First-principles data

At the rSCAN level, a sheet of CoFePI (remark: doubtful) shows a calculated bandgap of 0.0 eV.

According to hybrid DFT (HSE06), InB4P3Sb2 [R3m] (remark: doubtful) has a calculated bandgap of 0.4 eV.

According to DFT (PBEsol), NdPt2Si2 [I4/mmm] has a calculated bandgap of 0.0 eV.

At the DFT (r2SCAN) level, Mn4As3 [C2/m] (remark: not the ground state) shows a calculated bandgap of 0.0 eV.

According to rev-vdW-DF2, Mn2MgC [R3m] has a calculated bandgap of 0.0 eV.

According to r²SCANh, Ag2SiO3 [P212121] (-1.6% uniaxial strain along [010]) has a calculated bandgap of 1.7 eV.

At the HSE12s level, Al4AgCo3 [P4/mmm] (P = 3 GPa) shows a calculated bandgap of 0.0 eV.

According to DFT (PBEsol), PdIr2CoY2 [C2/m] (remark: not the ground state) has a calculated bandgap of 0.0 eV.